Computed values

1. amorphous HfO2 with 6.7 OH per nm², reaction O-H* + Mo(NtBu)2(NMe2)2 → O-Mo(NtBu)(NHtBu)(NMe2)2* (Mo(NtBu)2(NMe2)2 = bis(tert-butylimido)bis(dimethylamido)molybdenum), 2.39 nm² cell: r2SCAN+rVV10 (remark: one patch of a glass that a learned potential made) H-N distance at the transition state (a bond that the reaction forms) 1.28 Å, Mo-O distance at the transition state (a bond that the reaction forms) 2.10 Å, O-H distance at the transition state (a bond that the reaction breaks) 1.25 Å, lower bound on the transition state's imaginary frequency 1054 cm-1
2. bare TiN(100), hydridodimethylaluminium adsorbed on a full inhibitor layer of butanethiol (bound by BuSH → C4H9S* + ½ H2; 5.6 per nm²), less one molecule per cell,, 1.78 nm² cell: rev-vdW-DF2//r2SCAN+rVV10 (remark: not checked against measurements; the reference layer relaxed to a lower form) molecular adsorption energy (negative if bound) -0.90 eV
3. α-cristobalite SiO2(101) with 4.9 Q³ silanols per nm², reaction O-H* + RuCp2 → O-Ru(C5H5)* + CpH (RuCp2 = bis(cyclopentadienyl)ruthenium), 1.63 nm² cell: r2SCAN+rVV10 Bader charge of the reacting O atom at the transition state -1.57 e, Bader charge of the reacting H atom at the transition state 0.17 e, Bader charge of the reacting Ru atom at the transition state 0.79 e
4. bare W(110), MoCl5 adsorbed on a full inhibitor layer of phenol (bound by phenol → C6H5O* + ½ H2; 2.7 per nm²), less one molecule per cell,, 1.48 nm² cell: transition-state theory on optB88-vdW//r2SCAN+rVV10 (remark: not checked against measurements; with estimated vibrations) Arrhenius activation energy of molecular desorption (400 °C) 3.97 eV, log10 of the rate constant of molecular desorption in s⁻¹ (250 °C) -19.6, log10 of the rate constant of molecular desorption in s⁻¹ (400 °C) -11.1, log10 of the rate constant of molecular desorption in s⁻¹ (550 °C) -5.7
5. bare Ru(0001), reaction Ru(tmm)(CO)3 → Ru(tmm)(CO)2* + CO* (Ru(tmm)(CO)3 = tricarbonyl(trimethylenemethane)ruthenium) at a full inhibitor layer of imidazole (bound by imidazole → C3H3N2* + ½ H2; 4.4 per nm²), 1.57 nm² cell: r2SCAN+rVV10 (remark: a spectator ligand has slipped on or left its metal; the inhibitors move aside, over an unknown barrier) reacting Ru-C distance at the transition state (shorter of two) 1.90 Å, reacting Ru-C distance at the transition state (longer of two) 2.78 Å, reacting Ru-Ru distance at the transition state 3.96 Å
6. bare Cu(111), reaction Ru(tmm)(CO)3 → Ru(tmm)(CO)2* + CO* (Ru(tmm)(CO)3 = tricarbonyl(trimethylenemethane)ruthenium) at a full inhibitor layer of aniline (bound by aniline → C6H6N* + ½ H2; 5.4 per nm²), less one molecule per cell,, 1.48 nm² cell, gas at 10 Pa: transition-state theory on optB88-vdW//r2SCAN+rVV10 (remark: not checked against measurements; a surface atom is drawn up, over an unknown barrier; from a constrained structure, not a true saddle; with estimated vibrations) log10 of the rate constant of the reaction from the adsorbed state in s⁻¹ (250 °C) -16.2
7. clean Co(0001) surface versus an a-SiO2 surface with 4.1 OH groups per nm², initial uptake of (2,4-dimethylpentadienyl)(ethylcyclopentadienyl)ruthenium with no inhibitor, precursor at 10 Pa: transition-state theory on r2SCAN+rVV10 (no better than guessing on published processes) (remark: this method missed its lab check on sticking probabilities; first steps on ideal surfaces, not a film's selectivity; one patch of a glass that a learned potential made; the slab has a lower form; this approach missed its lab check on selectivity; uptake on SiO2 is rough) log10 of the uptake rate on Co(0001) over that on SiO2 (250 °C) 7.1, log10 of the uptake rate on Co(0001) over that on SiO2 (350 °C) 5.7
8. amorphous MoO3 with 4.1 OH per nm² (a model of molybdenum's native oxide), carrying the product of Ru(chd)(CO)3 → Ru(chd)(CO)2* + CO, H2 adsorbed, 1.46 nm² cell, gas at 10 Pa: transition-state theory on rev-vdW-DF2//r2SCAN+rVV10 (remark: not checked against measurements; one patch of a glass that a learned potential made; the precursor's own reaction is doubtful) log10 of the equilibrium fractional coverage by the intact molecule, ignoring reactions (250 °C) -9.0
9. (2×1)-O/Mo(110) with 1/2 ML of O at 3-fold sites, HfCl4 adsorbed on a full inhibitor layer of (dimethylamino)trimethylsilane (bound by SiMe3(NMe2) → SiC3H9* + C2H6N*; 1.1 per nm²), less one molecule per cell,, 1.82 nm² cell: r2SCAN+rVV10 (remark: not checked against measurements) molecular adsorption energy (negative if bound) -2.59 eV
10. Al2O3 (amorphous, 7.2 surface F per nm²), reaction F* + HfCl4 → Cl* + HfFCl3, 1.11 nm² cell, gas at 10 Pa: transition-state theory on optB88-vdW//r2SCAN+rVV10 (remark: not checked against measurements; one patch of a glass that a learned potential made; other bonds change too; the slab has a lower form) log10 of the rate constant of desorption of the gaseous product in s⁻¹ (250 °C) 3.7
11. Cu2O(100) with 5.6 bridging OH per nm² (a model of copper's native oxide), carrying the product of O-H* + MoOF4 → O-MoOF3* + HF, H2 adsorbed, 1.43 nm² cell: rev-vdW-DF2//r2SCAN+rVV10 (remark: not checked against measurements; the precursor's own reaction is doubtful) molecular adsorption energy (negative if bound) -0.07 eV
12. H-terminated Si(100)-(2×1), one H per surface dimer atom, reaction Ru(acac)2(CO)2 → RuC12H14O6* (in which the surface's Si-Si bond parts; Ru(acac)2(CO)2 = bis(acetylacetonato)dicarbonylruthenium), 2.36 nm² cell: ωB97M-V//r2SCAN+rVV10 (remark: not checked against measurements) reaction energy (from the separated reactants to the adsorbed products) -0.06 eV